1. B33 HfNi [No. 63], b > c > a: PBEsol + Boltzmann transport with electron-phonon scattering (remark: the same calculation in r2SCAN missed its lab check on Hall coefficients for a constant mean free path; the phonons aren't converged) initial slope dρ_H/dB of the ordinary Hall resistivity for B ∥ a at 295 K (negative if electron-like) -4.53 ×10⁻¹⁰ m³/C, initial slope dρ_H/dB of the ordinary Hall resistivity for B ∥ b at 295 K (negative if electron-like) -2.47 ×10⁻¹⁰ m³/C, normal Hall coefficient at 295 K in a weak magnetic field parallel to c (negative for n-type conduction) -2.42 ×10⁻¹⁰ m³/C, ordinary RH at 295 K (low-field limit, directional average, negative if electron-like) -3.14 ×10⁻¹⁰ m³/C, μ_Hall (295 K, e-ph scattering only, from direction-averaged quantities) 12 cm2/V·s